First-principles data

LDA+U predicts that H substituting for O (site 1 of 3) in UO3 in P212121 (1 in 24) has a computed gap between filled and empty levels of 1.758 eV.